Calculated properties

crystal	space group	case	functional	remark	result
initially bare β-Si3N4(10-10), after adsorbing 1.5 HF per nm²	-	1.32 nm² cell	HSE06//r2SCAN+rVV10	a rebuilt layer, which a real surface needn't reach	highest occupied level of the slab's upper half (relative to vacuum) -6.04 eV; lowest unoccupied level of the slab's upper half (relative to vacuum) -2.81 eV
C	Fd-3m	B on C's site next to a vacancy of C, in its lowest form at each charge	HSE	-	relaxation volume (charge 0) 1.5 Å³; slope of the formation energy with tensile biaxial strain in the (001) plane (charge 0, minimum over orientations) -118 meV/%; slope of the formation energy with tensile biaxial strain in the (001) plane (charge 0, maximum over orientations) -57 meV/%; slope of the formation energy with tensile strain under uniaxial stress along [110] (charge 0, minimum over orientations) -127 meV/%; slope of the formation energy with tensile strain under uniaxial stress along [110] (charge 0, maximum over orientations) 9 meV/%